Simulation summary

Within r2SCAN+rVV10 on rev-vdW-DF2 geometries, an ordered monolayer of the thiol C8H18S (R-SH → RS* + ½ H2, R = octyl) on Cu(100) (clean surface) (4.51 molecules per nm², 2 per cell) (remark: not checked against measurements; without the metal adatoms that real thiolates bind) is found to have a reaction energy per molecule (from the uncoated surface and the gas, negative if favourable) of -2.30 eV.
An ordered monolayer of the carboxylic acid C9H18O2 (R-COOH → RCOO* + H*, R = octyl, H* on a surface anion) on bare anatase TiO2(101) (3.45 molecules per nm², 2 per cell) was studied in optB88-vdW on rev-vdW-DF2 geometries (remark: not checked against measurements; protons moved, so the layer isn't quite the equation's product), where its reaction energy per molecule (from the uncoated surface and the gas, negative if favourable) equals -2.21 eV.
An ordered monolayer of the amine C10H6F17N (R-NH2 → RNH2*, R = 1H,1H,2H,2H-perfluorodecyl) on Mo(110) (clean surface) (2.86 molecules per nm², 1 per cell) was studied in rev-vdW-DF2 (remark: not checked against measurements), where its reaction energy per molecule (from the uncoated surface and the gas, negative if favourable) equals -1.86 eV, its reaction energy per area (from the uncoated surface and the gas, negative if favourable) equals -5.3 eV/nm² and its work function of the uncoated surface equals 4.85 eV.
An ordered monolayer of the thiol C8H18S (R-SH → RS* + ½ H2, R = octyl) on bare W(110) (3.54 molecules per nm², 1 per cell) was studied in BEEF-vdW on rev-vdW-DF2 geometries (remark: not checked against measurements), where its reaction energy per molecule (from the uncoated surface and the gas, negative if favourable) equals -2.61 eV and its work function of the uncoated surface equals 5.06 eV.